Calculations on monoclinic Ag<sub>2</sub>BaS<sub>3</sub>SeSi (space group Cm) with r²SCAN yield a volume of 24 Å³ per atom.